DFT results

AlNi2In (#194)
functional: PBEsol
mean atomic volume: 14.0 Å^3/atom

Al3BN2P2 (P3m1)
functional: r2SCAN
mean atomic volume: 13.1 Å^3/atom